Calculated properties

Fd-3m LuIr2(111) on P-3m1 ZrSe2(0001) | r²SCAN+rVV10 | shortest distance across: 2.48 Å | interface dipole: -1.43 eV
Pm-3m SrTl(110) on I-42d CdSiAs2(110) | r²SCAN+rVV10 with HSE06 band edges (remark: this method failed a lab check: a barrier's change between two metals on one substrate) | electron barrier: 0.644 eV | hole barrier: 0.809 eV
double-layer CuInP2Se6 | r²SCAN+rVV10 (remark: this method failed a lab check: work of separation) | work of separation: 0.292 J/m²
Fm-3m Ag(111) on Pnma Ca2Si(100) | r²SCAN+rVV10 (remark: this method failed a lab check: work of separation) | work of separation: 1.58 J/m²